orthorhombic Zn7BeTe8 (Amm2, No. 38), Ga dopant on a Zn site (site 2 of 4), substitution level 1/14; AM05 (remark: doubtful: it includes the strain energy of another functional's geometry); substitutional energy 1.0 eV
tetragonal V3B2 (P4/mbm, No. 127), Co dopant on a vanadium site (12-fold site), substitution level 1/18; PBEsol; substitutional energy 0.5 eV
monoclinic Al3GaIn2P6 (Pm, No. 6), Ge dopant on an In site (site 2 of 2), substitution level 1/4; HSE06 (remark: doubtful: it includes the strain energy of another functional's geometry); substitutional energy 1.4 eV
AlB2-type MgB2 (P6/mmm), Cr substituting for Mg, 1 in 8; AM05 (remark: doubtful: it includes the strain energy of another functional's geometry); substitutional energy -0.4 eV
monoclinic Ga5As3Sb2 (Cm, No. 8), Ge dopant on a Sb site, substitution level 1/6; LDA (remark: doubtful: it includes the strain energy of another functional's geometry); substitutional energy 0.4 eV
hexagonal Hf4C2SbTe (P-6m2, No. 187), N dopant on a C site, substitution level 1/8; r2SCAN+SOC; substitutional energy -0.9 eV
rhombohedral Al7Ag2Y2Sr (R-3m, No. 166), Ga dopant on an Al site (7-fold site), substitution level 1/28; r2SCAN; substitutional energy -0.1 eV
triclinic GaAuTe2 (P1, No. 1), Si dopant on a Ga site (next to 1 Au and 4 Te), substitution level 1/8; rVV10; substitutional energy 1.0 eV